Calculated properties

According to DFT (r2SCAN), monoclinic ZnCr5Se8 (space group C2/m, no. 12) has a bulk modulus K of 68 GPa.
According to r2SCAN+U+rVV10, orthorhombic Y3WO7 (space group Cmcm, no. 63) has a bulk modulus K of 181 GPa.
According to r2SCAN+rVV10, orthorhombic MgZnSe2 (space group Pmn21, no. 31) has a bulk modulus K of 58 GPa.
According to DFT (r2SCAN), Co5Ir (space group C2/m) has a bulk modulus K of 215 GPa.
According to r2SCAN+U, monoclinic KVO2(SO4) (space group P21/c, no. 14) has a bulk modulus K of 10 GPa.
At the DFT (r2SCAN) level, tetragonal Ba5InI4 (space group I4/m, no. 87) shows a bulk modulus K of 19 GPa.
According to r2SCAN+rVV10, monoclinic Hg2Cd2TeSe3 (space group C2, no. 5) has a bulk modulus K of 50 GPa.
At the r2SCAN+rVV10 level, ScZrBi (space group I4/mmm) shows a bulk modulus K of 82 GPa.
At the r2SCAN+rVV10 level, orthorhombic PbBi2S4 (space group Pnma, no. 62) shows a bulk modulus K of 34 GPa. Measurements on it find a bulk modulus of 43.9 GPa (galenobismutite, single crystal, single-crystal X-ray diffraction).
At the DFT (r2SCAN) level, triclinic K4MnO4 (space group P-1, no. 2) shows a bulk modulus K of 41 GPa.
At the DFT (r2SCAN) level, monoclinic TlNbO4 (space group C2/c, no. 15) shows a bulk modulus K of 123 GPa.
According to DFT (r2SCAN), tetragonal Ca2Pt7InP3 (space group I-4m2, no. 119) has a bulk modulus K of 163 GPa.
At the DFT (r2SCAN) level, rhombohedral Ti3Pd4 (space group R-3, no. 148) shows a bulk modulus K of 171 GPa.
According to r2SCAN+U, orthorhombic Mn2V3O8 (space group Pca21, no. 29) has a bulk modulus K of 139 GPa.
According to DFT (r2SCAN), orthorhombic Sc2SiAs (space group Cmcm, no. 63) has a bulk modulus K of 95 GPa.
At the DFT (r2SCAN) level, tetragonal PdPt4 (space group I4/m, no. 87) shows a bulk modulus K of 246 GPa.
At the DFT (r2SCAN) level, orthorhombic GdSn (space group Cmcm, no. 63) shows a bulk modulus K of 68 GPa.
At the r2SCAN+rVV10 level, orthorhombic Ba2SrIr (space group Cmcm, no. 63) shows a bulk modulus K of 20 GPa.
According to DFT (r2SCAN), RbAlP (space group C2/m) has a bulk modulus K of 32 GPa.
At the r2SCAN+U level, CaFeV(P2O7)2 (space group P1) shows a bulk modulus K of 64 GPa.
According to r2SCAN+rVV10, monoclinic La8Nb7VO32 (space group P2, no. 3) has a bulk modulus K of 119 GPa.
At the DFT (r2SCAN) level, monoclinic LaRh3Sb2 (space group C2/m, no. 12) shows a bulk modulus K of 138 GPa.
According to DFT (r2SCAN), orthorhombic V3TcB4 (space group Pmm2, no. 25) has a bulk modulus K of 302 GPa.
According to r2SCAN+rVV10, orthorhombic Er2GaSe (space group Cmcm, no. 63) has a bulk modulus K of 86 GPa.